We ran r2SCAN+rVV10 on a gain peak (mostly the Si-H stretch of SiH bonded to two Ge and Si) in the infrared difference spectrum (after less before, reacting groups only, field normal to the surface, 20 cm-1 line width) of the step Si2H6(g) → Si2H5* + H* (at the two atoms of one dimer (bare Si and bare Si)) on clean Si0.25Ge0.75(001)-2×1 (in-plane cell area of 2.5 nm²) (remark: the product may have lower forms) and found that its harmonic frequency ω is 2154 cm⁻¹.

We ran ωB97X-D3(BJ) on gaseous SiHFClBr⁺ (doublet, cation of: bromochlorofluorosilane) and found that its zero-point energy correction is 0.395 eV, its lowest harmonic vibrational frequency is 139 cm⁻¹ and its largest harmonic wavenumber is 2398 cm⁻¹.

We ran r2SCAN-D4/SMD//B3LYP-D4 with no outer waters on the aqueous conversion of [MoO2Cl2(OH)]²⁻ (trigonal bipyramidal, doublet) to [MoOCl2(OH)3]²⁻ (octahedral, doublet) (balanced with H2O(l)) (remark: not checked against measurements) and found that its ΔG°(25 °C) is 7.5 kJ mol⁻¹.

We ran optB88-vdW//rev-vdW-DF2 on surface-bound OH on the Si-terminated (112) plane of tetragonal-phase WSi₂ (in-plane cell area 1.24 nm²) (remark: not checked against measurements; the surface itself rearranges) and found that its average formation energy per adsorbate with respect to H₂O and H₂ gases, 7.2 adsorbates/nm² is -1.28 eV, its average formation energy per adsorbate with respect to H₂O and H₂ gases, 9.6 adsorbates/nm² is -1.22 eV, its average formation energy per adsorbate with respect to H₂O and H₂ gases, 12.1 adsorbates/nm² is -1.17 eV and its average formation energy per adsorbate with respect to H₂O and H₂ gases, 14.5 adsorbates/nm² is -1.07 eV.

We ran ωB97M-V//r2SCAN+rVV10 on the reaction Al* + 3 F* + SiCl4(g) → Al vacancy + AlF2Cl(g) + SiFCl3(g) at a top Al atom (originally bonded to 2 O and 2 F) on amorphous Al₂O₃ with 7.2 F/nm² (surface area of 1.11 nm² per cell) (remark: r2SCAN+rVV10 missed its lab check on which materials etch; one patch of a glass that a learned potential made; the surface is metastable, as it has a lower form) and found that its overall reaction energy per atom removed is 2.85 eV.

When gaseous InH3(CO) is calculated with PBE0-D3(BJ), the magnitude of the dipole moment is 1.64 D, the HOMO eigenvalue is -7.94 eV, the calculated ΔE_HOMO-LUMO is 6.13 eV, the zero point energy is 63.1 kJ mol⁻¹, the standard absolute molar entropy, 298 K is 318 J/(mol K) and the harmonic vibrational frequency of the most intense IR band is 1795 cm⁻¹.

When the gas-phase dissociation BMe(NEtMe) → B(NEtMe) + CH3 is calculated with PBE0-D3(BJ)//ωB97X-D3(BJ) (remark: not checked against measurements), the bond dissociation energy at 0 K is 3.14 eV.

When gaseous GeI (name: iodogermylidyne radical) is calculated with B2GP-PLYP-D3(BJ)//ωB97X-D3(BJ) (remark: not checked against measurements; probably a little low, as the bonds to iodine come out too short), the E(neutral) − E(anion) with both at the neutral equilibrium geometry is 1.24 eV and the negative-ion vertical detachment energy is 1.52 eV.

We ran r²SCAN on an O atom (bonded to 1 In and 2 Ga; 2.52 Å from the defect) at an O vacancy holding two H (charge +2; as one H on metal and a hydroxyl; the missing O was bonded to 2 In and 1 Ga; nearest metals Ga at 1.9 Å, In at 2.0 Å, In at 2.3 Å, Ga at 3.3 Å and Zn at 3.6 Å) in melt-quenched amorphous InGaZnO₄ (quench rate 3 K/ps) (remark: not checked against measurements; a learned potential made the glass; without the cell's charged background, about 0.2 eV higher per unit of positive charge; with the core hole its sign may differ) and found that its O 1s binding energy shift in the initial-state approximation, relative to the O mean in the pristine film is -0.41 eV and its ΔE_B(O 1s, initial state) with respect to the same site in the defect-free cell is 0.04 eV.

When H2 adsorbed on hydroxylated monoclinic ZrO2(-111), with 4.5 bridging OH per nm², carrying the product of Mo(CO)6 → Mo(CO)5* + CO (1.33 nm² cell) is calculated with optB88-vdW//r2SCAN+rVV10 (remark: not checked against measurements), the adsorption energy for molecular (undissociated) adsorption, negative if favorable is -0.20 eV.

We ran optB88-vdW//r2SCAN+rVV10 on the reaction Ru(tmm)(CO)3 → Ru(tmm)(CO)2* + CO (Ru(tmm)(CO)3 = tricarbonyl(trimethylenemethane)ruthenium) at a full inhibitor layer of trimethoxy(propyl)silane (bound by Si(nPr)(OMe)3 + H* → SiC5H13O2* + CH4O; 1.8 per nm²) on TiN(111) ending in a complete oxygen layer at the would-be nitrogen sites, with every third O atom bonded to H (A = 1.62 nm² per cell) (remark: not checked against measurements; from a constrained structure, not a true saddle) and found that its saddle-point energy relative to the isolated reactants is 1.32 eV, its reaction barrier from the adsorbed state is 2.10 eV and its E_TS(inhibited) − E_TS(uninhibited), each at its best site is 0.41 eV.

We ran scalar-relativistic CCSD(T) on the Y–Ir pair (neutral atoms, isolated) (lowest state found, referenced to the free atoms) (remark: not checked against measurements; less sure, as one determinant describes the pair poorly) and found that its E_int at R = 0.8 Å is 634.5 eV.

When copper at an interstitial site in zinc-blende BAs (charge +1, defect conc. 1E20 cm-3, w/o free-carrier scattering) is calculated with PBEsol (partly with r2SCAN force constants) + T-matrix and Boltzmann transport (remark: the same calculation in r2SCAN missed its lab check on dopants that give free carriers), the k_L (T = 300 K, boundary scattering length 20 nm) is 18.3 W/(m K), the k_L (T = 300 K, boundary scattering length 100 nm) is 47.0 W/(m K) and the k_L (T = 300 K, boundary scattering length 1000 nm) is 87.6 W/(m K).

We ran LDA on rutile TiO2 ((110) film strained 50% of the way to the lattice of IrO2, space group Cmm2, the ideal rutile cell's axes a ≤ b, single domain at 0 K and fixed strain) (remark: the same calculation in r2SCAN+rVV10 missed its lab check; the cell is polar, so this may be a frozen ferroelectric's response; undoped rutile TiO2 comes out much too soft) and found that its relative permittivity normal to the film between −1 and +1 MV/cm is 183, its field-induced polarization perpendicular to the film at 1 MV/cm is 16.14 μC cm⁻² and its energy density ∫E dP on charging to 1 MV/cm along the surface normal is 8.29 J/cm³.

When a (001)-oriented SrRuO₃/P4mm-PbTiO₃/SrRuO₃ heterostructure with RuO₂-terminated electrodes under short-circuit boundary conditions (17 cation planes thick, ending in PbO, cubic perovskite SrRuO3 strained to fit the film, abrupt single-domain model, with Sr in place of all the outermost cations at its top interface, polarized toward the top interface, at the interface that the polarization points away from) is calculated with r2SCAN+rVV10 (remark: not checked against measurements), the interfacial O–Ru contact density (O in the film, Ru in the electrode) is 6.6 per nm², the shortest O(film)–Ru(electrode) distance is 1.96 Å and the ⟨d⟩ of O(film)–Ru(electrode) contacts is 1.96 Å.

When a stack of MoS2, WS2 and WS2 (bottom to top) in AbA BcB CbC stacking (sites lettered from the bottom, anions in capitals, strained to a common lattice) is calculated with HSE06 on r2SCAN+rVV10 geometries (remark: not checked against measurements), the valence band edge E_v at the zone centre relative to the vacuum above the top surface is -5.645 eV, the fraction of the VBM probability density in layer 1 from the bottom is 12 %, the fraction of the VBM probability density in layer 2 from the bottom is 61 %, the fraction of the VBM probability density in layer 3 from the bottom is 27 %, the K-valley conduction band edge E_c relative to the vacuum level on the upper side is -4.249 eV and the projected weight of the lowest-energy conduction band state on layer 1 from the bottom is 100 %.

When the elementary step Rh(CH₃)Cl₂* + H* → RhCl₂* + CH₄* on Al/Rh-terminated RhAl(110) is calculated with RPBE//rev-vdW-DF2, the activation energy E_a (reference: reactants adsorbed separately) is 0.76 eV.

When gaseous OsH3 (name: osmium trihydride) is calculated with ωB97M-V without VV10//ωB97X-D3(BJ) (remark: not checked against measurements), the rotationally averaged electronic polarisability in the static limit is 6.40 Å³.

We ran a collision-limit estimate on CCSD(T)//PBE0-D3(BJ) on the gas-phase reaction SiF3(NiPr2) → SiF3 + NiPr2 (remark: not checked against measurements) and found that its log10 of an upper bound on the high-pressure rate constant in s⁻¹ at 200 °C is -28.8, its log10 of an upper bound on the high-pressure rate constant in s⁻¹ at 300 °C is -20.3 and its log10 of an upper bound on the high-pressure rate constant in s⁻¹ at 400 °C is -14.4.

When the reaction SnH₂F₂(g) + e⁻ → SnHF₂(g) + H⁻(g) is calculated with PBE0-D3(BJ)//ωB97X-D3(BJ) (remark: not checked against measurements), the thermochemical threshold E_th(0 K) is 2.37 eV.

When an O atom (bonded to 3 Ga at 1.86 to 1.91 Å) in amorphous InGaZnO_x (In/Ga/Zn molar ratio 2/3/1) (quenched structure 1, no defects) is calculated with HSE06 on r2SCAN geometries (remark: such values missed their lab check; a learned potential made the glass), the C_Q(¹⁷O) is 5.30 MHz.

We ran PBEsol on HSE06 geometries on substitutional aluminum on the silicon site in 4H-SiC (4H polytype, charge 0, spin 1/2, on the hexagonal site of Si, about C1 symmetry, nucleus: Si with 4 C at 1.86 to 1.90 Å, 4.83 Å from the atom with the most spin) (remark: the cell is far too small for this state; sensitive to the k-mesh; the isotropic part lacks core polarization) and found that its isotropic hyperfine interaction with the ²⁹Si nucleus is 4.78 MHz and its ²⁹Si anisotropic hyperfine parameter b (with A∥ = a + 2b) is -1.16 MHz.

When ZnCl adsorbed on the Cu (111) facet is calculated with r2SCAN+rVV10//rev-vdW-DF2 (remark: the same calculation in rev-vdW-DF2 missed its lab check), the formation energy w.r.t. Zn(s) + HCl(g) + H₂(g) is -1.35 eV.

We ran r²SCAN on AlN (wurtzite), In content 16.7% and Y content 16.7% of cation sites (no applied stress, one SQS realization with cell contents Al₃₂In₈Y₈N₄₈) and found that its ε_11^S (static, ⊥ c) is 9.77 and its static dielectric constant along c at fixed strain is 11.77.

When gaseous PhCN⁺ (doublet, cation of: benzonitrile) is calculated with ωB97X-D3(BJ), the zero-point energy correction is 2.676 eV.

When the gas-phase reaction SiBr3CH3 → SiBr2CH3 + Br is calculated with ωB97M-V//PBE0-D3(BJ) (remark: not checked against measurements), the molar reaction enthalpy at 298 K is 382.4 kJ mol⁻¹.

When wurtzite Al₀.₈₃Sc₀.₁₇N:O with 6.25% anion-site substitution and 2.08% of cation sites vacant for charge compensation (no applied stress, one SQS realization with cell contents Al₃₉Sc₈N₄₅O₃) is calculated with GGA-PBEsol (remark: the same calculation in r2SCAN+rVV10 missed its lab check), the electromechanical coupling coefficient k_t² is 16.6 %.

We ran r²SCAN on P21/c ZrO₂ co-doped with 3.12% Gd on the cation sublattice and 1.56% F on the anion sublattice (no applied stress, one SQS realization with cell contents Zr₃₁GdO₆₃F) (remark: not checked against measurements) and found that its minimum pseudocubic lattice parameter is 5.169 Å, its intermediate-length cell edge in the pseudocubic setting is 5.233 Å and its pseudocubic long-axis length is 5.343 Å.

When a Br atom (bonded to Br) of intact adsorbed Br2 on Ir(111) slab with a p(2×2) array of O adatoms in threefold fcc positions (¼ monolayer) (adsorbed at a surface density of 0.98 × 10¹⁴ per cm²) is calculated with r2SCAN ΔSCF on r2SCAN+rVV10 geometries (remark: at best metastable, as a reacted form is lower), the Fermi-referenced Br 3d5/2 XPS binding energy calibrated to a single measured peak is 66.73 eV.

We ran optB86b-vdW on a 4-layer stack of H-MoTe2 in AbA BcB AbA BaB stacking (stacking listed bottom to top, anions in uppercase) (remark: not checked against measurements) and found that its lattice constant set equal to that of the freestanding monolayer is 3.518 Å, its interlayer binding energy E_b per interface is 25.30 meV Å⁻², its change in electrostatic potential from the bottom vacuum to the top vacuum is -0.3 mV and its 2D electric polarization along the upward surface normal is -0.003 pC/m.

We ran r2SCAN+rVV10 on AlEt3 adsorbed on bare θ-TaN(0001), ending in Ta (intact molecule, surface coverage 1.12 nm^-2) (remark: this method missed its lab check; counts from the monomer, though the vapour can be largely dimers; the surface is metastable, as it has a lower form) and found that its E_slab+ads − E_slab − E_ads,free is -3.08 eV.

We ran r2SCAN+rVV10 on one HCl molecule in densified a-SiO₂ (bottleneck geometry for a single cell: centre to nearest atom of the empty glass 1.99 Å, ring composition 9 Si and 9 O, shortest guest–glass separation H···O 1.51 Å) (remark: not checked against measurements; the glass is a bond-switching model; for the intact gas, which may also react with the glass; the top is approximate, as no saddle converged) and found that its E_a for permeation (highest transition state on the easiest route through the glass vs. the free gas) is 2.24 eV, its migration barrier from the lowest-energy site to the highest saddle point on the most favorable path through the glass is 2.24 eV and its ZPVE contribution to the permeation energy barrier is 0.08 eV.